DFT results

* CHCHCCHO(a) → CHCHCCO(a) + H(a) on the Ir(111) facet: optB88-vdW//rev-vdW-DF2 (remark: not checked against measurements) reaction energy at infinite separation of the adsorbed species -0.07 eV
* polar Pca2₁ ZrO$_2$ containing Ba on 3.12% of cation sites together with compensating O-site vacancies on 1.56% of O sites, Zr$_{31}$BaO$_{63}$ SQS (one configuration), (111) film strained biaxially by -2%, collective polarization reversal with role reversal of polar and spacer layers: r²SCAN+rVV10 (remark: not checked against measurements) energy barrier for polarization reversal 47.3 meV per formula unit, energy of the switched state relative to the initial state, with the dopant sites unchanged 42.6 meV per formula unit, P$_{sp}$ (half the switching charge along c) 50.8 μC/cm2, spontaneous polarisation normal to the film surface, P$_s$,⊥ 30.3 μC/cm2
* *CH$_2$CHCHC → *CHCHCHC + *H on the Co/Si-terminated CoSi(100) facet: rev-vdW-DF2 C–H distance in the transition state, breaking bond 1.61 angstrom, ν‡ (magnitude of the imaginary frequency, fixed slab) 767 cm^-1, net adsorbate charge at the transition state from Bader analysis -2.22 e, zero-point energy contribution to the forward activation barrier -0.13 eV
* gas-phase reaction CH3NC(CH3)NCO → CH3NCCH2 + NHCO: optB88-vdW//ωB97M-V (remark: the same calculation in ωB97M-V missed its lab check on main-group barriers) enthalpy of activation at 298 K for a single step 161.7 kJ mol⁻¹
* first transition state in the aqueous cleavage of the Si-C bond of SiF3-CH3 (a cluster model of a low-k organosilicate) by NH2O⁻, 3 further explicit waters, etchant at 1 mol/L, associative path; at this point: Si-O forms and H transfer: ωB97M-V/SMD//B3LYP-D4 Wiberg bond index (WBI) for the Si-C bond to the departing group 0.85, partial charge on the central Si from IAO population analysis 2.01 e, IAO atomic charge on the departing C atom -0.96 e, Wiberg bond index of the forming Si–O bond 0.06
* *NCH$_2$CHN → *NCHCHN + *H on the Al/Ni-terminated NiAl(110) facet: RPBE//rev-vdW-DF2 (remark: not checked against measurements) reaction energy at infinite separation of the adsorbed species -0.10 eV
* a-InGaZnO (In:Ga:Zn = 5:1:3), O atom (bonded to 3 In; 3.31 Å from the defect) at an O vacancy holding one H (charge +1; as H on metal; the missing O was bonded to 3 In and 1 Zn; nearest metals In at 2.0 Å, In at 2.4 Å, In at 2.5 Å, Zn at 2.9 Å and In at 3.4 Å): HSE06 on r²SCAN geometries (remark: such values missed their lab check; a learned potential made the glass; the structure isn't a minimum in HSE06) electric quadrupole coupling constant C_Q of the O-17 nucleus 6.73 MHz
* Pd cluster with 5 atoms on Cu(100): r²SCAN+rVV10 (remark: this method missed its lab check; reactions weren't searched for, so a lower one may exist) energy of a surface-bond-breaking form relative to the ground-state intact form -0.25 eV